Calculated properties

Y2CoIr3 [#166] / r²SCAN / Fermi-level density of states g(E_F) in the presence of SOC 0.61 per eV per atom / atomisation energy per atom including spin-orbit effects 6.07 eV/atom
Hf2TlC [P63/mmc] / r²SCAN / Fermi-level density of states g(E_F) in the presence of SOC 0.24 per eV per atom